{"compound": "zincblende AlP", "system": "Cl-on-P substitution (ClP), defects of charge +2 at 1 × 10²⁰ cm⁻³, no scattering by free electrons or holes", "method": "PBEsol (partly with r2SCAN force constants) + T-matrix and Boltzmann transport", "remark": "the same calculation in r2SCAN missed its lab check on dopants that give free carriers; the defect's scattering is probably a little low", "κph at room temperature for a 20 nm phonon-boundary scattering length [W/m·K]": 9.69, "κph at room temperature for a 100 nm phonon-boundary scattering length [W/m·K]": 18.5, "κph at room temperature for a 1000 nm phonon-boundary scattering length [W/m·K]": 29.7}
{"compound": "w-AlN", "system": "vacancy-mediated B diffusion on the Al sublattice, path: the lowest for long-range travel within one plane, charge -3", "method": "r2SCAN", "remark": "a rival form or path lies close; not checked against measurements", "minimum eigenvalue of ΔPij = Pij(saddle) − ⟨Pij(ground state)⟩, averaged over orientations, P being the elastic dipole tensor (positive for expansion) [eV]": -8.9, "middle eigenvalue of ΔP = P_saddle − ⟨P_ground state⟩, with ⟨ ⟩ the average over orientations (positive for lattice expansion) [eV]": 3.2, "largest principal value of the saddle-point elastic dipole tensor relative to the orientationally averaged ground-state dipole tensor (positive for lattice expansion) [eV]": 8.2}
{"compound": "zincblende GaP", "system": "P-on-Ga antisite (PGa), charge +2, atom: P with 4 P at 2.24 Å, part of the defect", "method": "r2SCAN ΔSCF", "remark": "such values missed their lab check, which had only other elements; less sure, as charge may have moved towards the hole", "binding-energy shift of the P 2p photoemission peak from its position in the defect-free material [eV]": 3.59, "final-state contribution to the P 2p core-level shift relative to the perfect crystal [eV]": -0.04}
{"compound": "CH3NH(a) → CH3N(a) + H(a) on the Al-terminated (001) face of θ-CuAl2", "method": "RPBE//rev-vdW-DF2", "remark": "not checked against measurements", "ΔrE for separately adsorbed species [eV]": -0.17}
{"compound": "an extra Cu atom in amorphous MgAl2O4", "system": "Fermi level at mid-gap", "method": "r2SCAN", "remark": "not checked against measurements; a learned potential made the glass", "energetically favored charge state [e]": 1}
{"compound": "amorphous TiO2 surface with an OH density of 4.1 nm⁻²", "system": "reaction [C5H5N]H* + HfCl4 → [C5H5N]HfCl3* + HCl at a full inhibitor layer of pyridine (bound by pyridine + H* → C5H6N*; 1.4 per nm²), 1.46 nm² supercell, gas pressure 10 Pa", "method": "transition-state theory on ωB97M-V//r2SCAN+rVV10", "remark": "not checked against measurements; a lower path may exist; an unconfirmed saddle; one patch of a glass that a learned potential made; the reference layer relaxed to a lower form; with estimated vibrations", "base-10 logarithm of the unimolecular rate constant from the adsorbed state in s⁻¹ at 250 °C": -3.5}
{"compound": "TaN", "space_group": "Fm-3m", "system": "in tension along [100], other stresses relaxed", "method": "r2SCAN", "remark": "not checked against measurements; in r2SCAN the structure is unstable, or nearly so, even before it's strained; earlier instabilities weren't tested", "critical engineering strain εc at peak tensile stress [%]": 11.6}
{"compound": "amorphous BN with sp² bonding", "system": "reaction B-N + H2 → B-H + H-N of one molecule with one B-N bond, 3-bond average, typical sites", "method": "rev-vdW-DF2 on r2SCAN+rVV10 geometries", "remark": "barely checked against measurements; the glass is a bond-switching model; probably about 0.2 eV too low, to judge by coupled cluster on molecules; at some sites the attacked bond doesn't fully break", "relative TS energy ΔETS (w.r.t. the gas-phase reactant and guest-free glass) [eV]": 1.92, "ΔE‡ relative to the molecule's lowest minimum beside the bond [eV]": 1.58}